Calculated properties

| Compound | Space group | Case | Functional | Remark | Result |
|---|---|---|---|---|---|
| Sn5Ge2Si5 | P3m1 | neutral Ge-on-Sn antisite (site 4 of 5), 36-atom cell, from the pure elements | HSE06 hybrid DFT | doubtful: it includes the strain energy of another functional's geometry | E_f -0.1 eV |
| Mn4Ru8SbAs3 | Pm-3m | - | PBEsol+DMFT | - | maximum long-time d-shell magnetic moment in the paramagnetic phase 3.577 μB; largest unscreened (instantaneous) d-shell local moment 3.728 μB |
| ScAgF4 | P21/c | (010) surface, 7.8 Å film | r2SCAN meta-GGA | - | ionization potential (IP) 6.7 eV |
| Ca2 O4 Pt1 | Pbam, no. 55 | - | DFT (PBEsol) | without LO-TO splitting | ω_max(Γ) 591 1/cm |